{"compound": "MgIn2As2", "system": "(10-10) film, about 10 Å thick (on the ordered crystal's own axes)", "method": "DFT-HSE06", "remark": "doubtful", "density of states within about 0.2 eV of the Fermi level [states/eV per atom]": 0.486}
{"compound": "MgScNi", "system": "(001) film, about 8 Å thick (on the ordered crystal's own axes)", "method": "DFT-HSE06", "density of states within about 0.2 eV of the Fermi level [states/eV per atom]": 0.690}
{"compound": "orthorhombic scandium zirconium oxide Sc₂ZrO", "space_group": "Cmmm, orthorhombic", "method": "MVS", "density of states within about 0.2 eV of the Fermi level [states/eV per atom]": 0.816, "mean Fermi velocity [10⁵ m/s]": 3.148}
{"compound": "hexagonal intermetallic La₃Rh₂NiSn₃", "space_group": "P6̄2m, hexagonal", "system": "(101̄0)-oriented surface, 12.9 Å film", "method": "DFT-r2SCAN", "density of states within about 0.2 eV of the Fermi level [states/eV per atom]": 0.507}